Computed values

crystal & symmetry & method & La 5d PDOS per atom integrated over occupied states & DOS-weighted average of E − E$_{F}$ over occupied La 5d states [eV] & La 4f PDOS per atom integrated over occupied states & DOS-weighted average of E − E$_{F}$ over occupied La 4f states [eV] & Cu 3d PDOS per atom integrated over occupied states & DOS-weighted average of E − E$_{F}$ over occupied Cu 3d states [eV] \\
\hline
LaCuH$_{4}$ & P2$_{1}$/m, No. 11 & DFT (r2SCAN) & 2.0 & -4.72 & 0.2 & -3.12 & 9.7 & -4.22 \\